Computed values

* bixbyite indium(III) oxide (space group Ia-3), gallium-nitrogen pair (Ga_In–N_O), charge +3, C1 symmetry, atom: the defect's N, with 1 O and 1 Ga as neighbours: r2SCAN O–N–Ga bond angle 97 deg
* 4H-silicon carbide, phosphorus-hydrogen pair (P_C–H_i), on the quasi-cubic site of C, net spin 1 μB at charge +1 and 0 μB at charge 0, in a metastable form at charge +1: r2SCAN + one-dimensional multiphonon theory with HSE06 coupling (remark: one charge is never the lowest (negative U); such values missed their lab check badly, and real capture can be far faster) σp(T = 300 K) for direct multiphonon capture of a hole at a defect of charge 0 4.6e-15 cm²